DFT results

| Compound | Space group | Case | Method | Remark | Result | lab value |
|---|---|---|---|---|---|---|
| yttrium mononitride | Fm-3m | lattice fixed to that of ScN | PET-OMat-S (machine-learned potential) | - | bulk modulus 379 GPa | - |
| GeSi3 | P-6m2 | -0.75% biaxial strain in the (11-20) plane | TASK | - | calculated smallest direct gap 1.395 eV | - |
| face-centered cubic aluminum | - | - | MACE-MPA-0 (machine-learned potential) | - | bulk modulus 82 GPa | bulk modulus 70 GPa |
| O4SiSn | I4_1md | +2.4% biaxial (001) strain at constant perpendicular cell length | r2SCAN | - | mean distance to the nearest neighbour 1.820 Å; shortest distance from Sn to its first shell of neighbours 2.046 Å; longest distance from Sn to its first shell of neighbours 2.061 Å | - |
| SbScSeTe2 | - | 2D sheet | HSE06 | doubtful | electron affinity 4.03 eV | - |
| MoO6Te | P4/mmm | - | PBE | - | volume 14.7 Å³/atom | - |
| CuAu-ordered GaInSb2 | - | - | PW91 | - | lowest optical phonon at the zone centre (negative if imaginary) 42.93 cm⁻¹ | - |
| CaFeH6Mg | F-43m | biaxial ε∥ = -0.75%, (110) plane | PBEsol | - | lowest optical phonon at the zone centre (negative if imaginary) 180.4 cm⁻¹ | - |
| CaCo2O4Sr | I4/mmm | biaxial ε∥ = +0.75%, (110) plane | rigid-ion Morse (force field) | doubtful: it relaxed to a cell whose proportions differ from the given one's by over 8% | energy relative to the unstrained cell 0.717 meV/atom; mean in-plane stress, positive in tension 1.146 GPa | - |
| BaFe2HfO6 | P4/mmm | - | PBEsol | - | formation energy -2.07 eV/atom | - |
| ClLiNiO6 | P312 | - | HSE06 | - | calculated band gap 2.82 eV | - |
| ZrSiO4 | F-43m | -1.5% biaxial strain in the (110) plane, other dimensions held | rigid-ion Morse (force field) | - | energy relative to the unstrained cell 8.014 meV/atom; mean in-plane stress, positive in tension -3.611 GPa | - |